When a film of tetragonal HfSiO4 (110) on monoclinic YNbO4 (010) is calculated with r2SCAN+rVV10 with HSE06 band edges, the valence offset (film less substrate) is -0.22 eV and the conduction offset (film less substrate) is 1.89 eV.
We ran r2SCAN+rVV10 with HSE06 band edges on a Pd (111) coating on baddeleyite-type ZrO2 (111) and found that its electron barrier is 2.07 eV.
When a film of Ge0.5Si0.5O1.22N0.52 on 4H-SiC is calculated with r2SCAN (remark: a learned potential made the glass), the insulator density is 3.251 g/cm³ and the insulator's optical permittivity is 2.852.
When the HfO2–crystalline NbYC2 interface is calculated with r2SCAN (remark: a learned potential made the glass), the work function of the parted electrode is 4.014 eV and the unrelaxed work of separation is 3.047 J/m².
When a cubic ThRh3 (111)/hexagonal Ti2AlC (0001) junction is calculated with r2SCAN+rVV10, the work of separation is 4.59 J/m², the shortest distance across is 2.45 Å and the contact potential is -1.15 eV.
When the Al0.25Ga0.75Sb–InP0.6875Sb0.3125 heterointerface grown on GaSb(001) is calculated with HSE06 + SOC, the hole barrier from the first layer into the second is 0.339 eV and the calculated first layer's gap is 0.880 eV.
When a PdZn contact to Cd2SeTe (001) is calculated with r2SCAN, the interface energy is 1.00 J/m².
We ran r2SCAN+rVV10 on Fd-3m MgAl2O4(110) on P21/c LaTaO4(100) and found that its work of separation is 1.54 J/m², its shortest distance across is 1.80 Å and its interface dipole is 0.84 eV.